DFT results

## ordered TiGa0.5Al0.5 [#47]
LDA results
remark: doubtful: it includes the strain energy of another functional's geometry
ΔHf: -0.46 eV per atom

## BaCu2As2 (barium copper arsenide) [#139]
optB88-vdW results
ΔHf: -0.55 eV per atom